DFT results

When Al substituting for Si (site 1 of 2) in Sn2GeSi3N8 in C2 (1 in 6) is calculated with PET-OMat-S (machine-learned potential), the substitution energy is 0.69 eV.

When a Sb dopant on a Si site in ZrCo<sub>2</sub>Si<sub>2</sub> in I4/mmm (1/10 substitution) is calculated with PET-MAD-S 1.6 (machine-learned potential), the substitution energy is 2.09 eV.

When a Mo dopant on a Ta site in TaP (tantalum phosphide) in P-6m2 (-1.2% (0001) epitaxial strain, dopant fraction 1/18) is calculated with PBE, the substitution energy is 0.53 eV.

We ran PBEsol on Se substituting for S (next to 3 Cd and 3 Zn) in MgCdZnS3 in P3m1 (1 in 12) and found that its substitution energy is 0.32 eV.

We ran SevenNet-l3i5 (machine-learned potential) on a W dopant on a Nb site in Ru<sub>2</sub>NbSrSi<sub>2</sub> in P4mm (1/4 substitution) and found that its substitution energy is 1.40 eV.

We ran rVV10 on a F dopant on a N site (next to 6 W) in W<sub>2</sub>TaN<sub>3</sub> in P-6m2 (1/12 substitution) (remark: doubtful: it includes the strain energy of another functional's geometry) and found that its substitution energy is 0.83 eV.

We ran LDA on a Ge dopant on a Ga site (site 1 of 3) in ordered Ga<sub>0.5</sub>Al<sub>0.5</sub>N in Cm (1/9 substitution) (remark: doubtful: it includes the strain energy of another functional's geometry) and found that its substitution energy is 2.78 eV.

We ran PBE+D3(BJ) on a Bi dopant on a Pt site (next to 6 Se) in PtSSe in P3m1 (1/8 substitution) and found that its substitution energy is 1.23 eV.

We ran MACE-MPA-0+D3(BJ) (machine-learned potential) on a Li dopant on a Zn site in ZnBeO<sub>2</sub> in P3m1 (1/9 substitution) and found that its substitution energy is -0.91 eV.

We ran PBEsol on an In dopant on a Sn site in ordered Sn<sub>0.5</sub>Ge<sub>0.5</sub> in F-43m (1/16 substitution) and found that its substitution energy is 0.27 eV.

When a Ga dopant on an Au site in B20 BeAu (1/16 substitution) is calculated with PBEsol (remark: doubtful), the substitution energy is 0.27 eV.

When a Cr dopant on a W site in 3R-tungsten disulfide (1/16 substitution) is calculated with PBE (remark: doubtful: it includes the strain energy of another functional's geometry), the substitution energy is 0.73 eV.

When a Hf dopant on a Ti site in a sheet of TiSe<sub>2</sub> (titanium diselenide) (1/12 substitution) is calculated with RPBE (remark: doubtful: it includes the strain energy of another functional's geometry), the substitution energy is -0.61 eV.

We ran rev-vdW-DF2 on a Li dopant on a Cd site in CdTe (cadmium telluride) (1/16 substitution) (remark: doubtful: it includes the strain energy of another functional's geometry) and found that its substitution energy is -0.28 eV.

When a Nb dopant on a Zr site in Zr<sub>2</sub>BC in R-3m (1/14 substitution) is calculated with PET-OMat-S (machine-learned potential), the substitution energy is 0.07 eV.

When a Nb dopant on a W site in WTaSe<sub>4</sub> in P-6m2 (1/4 substitution) is calculated with PBE+D3(BJ), the substitution energy is -0.94 eV.

We ran PBE+D3(BJ) on a Bi dopant on a Se site in SnSSe in P-3m1 (1/8 substitution) (remark: doubtful) and found that its substitution energy is 1.24 eV.

When a Sb dopant on a Nb site (next to 4 S and 2 Se) in WNbSSe<sub>3</sub> in Pmm2 (1/4 substitution) is calculated with rVV10, the substitution energy is 4.38 eV.

When a Se dopant on a P site (site 1 of 2) in Ga<sub>3</sub>PSb<sub>2</sub> in P3m1 (1/6 substitution) is calculated with PET-OMat-S+D3(BJ) (machine-learned potential), the substitution energy is -0.18 eV.

When a Cl dopant on a Te site in ordered Mg<sub>0.5</sub>Zn<sub>0.5</sub>Te in P-4m2 (1/16 substitution) is calculated with PBEsol, the substitution energy is 0.35 eV.

When Bi substituting for Sn (next to 6 S) in Sn4S7Te in R3m (1 in 8) is calculated with PBEsol, the substitution energy is 1.14 eV.

We ran optB88-vdW on a Cs dopant on a Rb site in vacancy-ordered double perovskite rubidium hexabromostannate (1/8 substitution) (remark: doubtful: it includes the strain energy of another functional's geometry) and found that its substitution energy is -0.25 eV.

When a Ga dopant on a Cd site (site 1 of 2) in Zn<sub>2</sub>CdMgO<sub>4</sub> in Pm (1/4 substitution) is calculated with LDA, the substitution energy is -1.80 eV.

We ran revPBE+D3 on a Ga dopant on a Sn site in SnGe<sub>2</sub>O<sub>6</sub> in C2/c (1/4 substitution) (remark: doubtful: it includes the strain energy of another functional's geometry) and found that its substitution energy is 1.06 eV.

When Bi substituting for Te in trigonal Te in P3221 (1 in 27) is calculated with PET-OMAD-S (machine-learned potential), the substitution energy is -0.39 eV.

When a Ga dopant on a Sn site in ordered Sn<sub>0.25</sub>Si<sub>0.75</sub> in P2<sub>1</sub>/m (1/8 substitution) is calculated with PET-OMAD-S (machine-learned potential), the substitution energy is -0.54 eV.

When Pt substituting for Ag in Ag2O in P42/nnm (under -0.8% of biaxial strain in the (001) plane, 1 in 16) is calculated with PET-OMat-S (machine-learned potential), the substitution energy is 0.75 eV.

We ran LDA on a Pb dopant on a Sn site in delta-SnAu in P6<sub>3</sub>/mmc (1/16 substitution) and found that its substitution energy is 0.27 eV.

When a P dopant on a Sn site in ordered Sn<sub>0.125</sub>Ge<sub>0.625</sub>Si<sub>0.25</sub> in P3m1 (1/4 substitution) is calculated with PET-MAD-S 1.6 (machine-learned potential), the substitution energy is 0.05 eV.

When a Ti dopant on a Ta site (site 3 of 3) in NbTaO<sub>5</sub> in P1 (1/6 substitution) is calculated with r2SCAN, the substitution energy is 2.00 eV.

We ran PBEsol on a Zr dopant on a Ru site in 4H-barium ruthenate (1/8 substitution) and found that its substitution energy is -6.69 eV.

We ran PET-OMAD-S (machine-learned potential) on a Bi dopant on a La site in Ti<sub>2</sub>LaKO<sub>6</sub> in Amm2 (1/4 substitution) and found that its substitution energy is 3.72 eV.